Calculated properties

binary-encounter-Bethe (BEB) theory on G0W0 levels//ωB97X-D3(BJ) gives gaseous RuCp(dmpd) (name: (cyclopentadienyl)(2,4-dimethylpentadienyl)ruthenium) (remark: not checked against measurements) a total electron-impact ionization cross section at 50 eV of 37.8 Å², a total electron-impact ionization cross section at 70 eV of 39.4 Å², a total electron-impact ionization cross section at 100 eV of 37.9 Å², a total electron-impact ionization cross section at 200 eV of 29.8 Å², a total electron-impact ionization cross section at 500 eV of 17.3 Å² and a total electron-impact ionization cross section at 1000 eV of 10.5 Å².

binary-encounter-Bethe (BEB) theory on G0W0 levels//ωB97X-D3(BJ) gives gaseous MgI (name: magnesium monoiodide) (remark: not checked against measurements) a total electron-impact ionization cross section at 50 eV of 9.80 Å², a total electron-impact ionization cross section at 70 eV of 9.20 Å², a total electron-impact ionization cross section at 100 eV of 8.10 Å², a total electron-impact ionization cross section at 200 eV of 5.60 Å², a total electron-impact ionization cross section at 500 eV of 2.96 Å² and a total electron-impact ionization cross section at 1000 eV of 1.72 Å².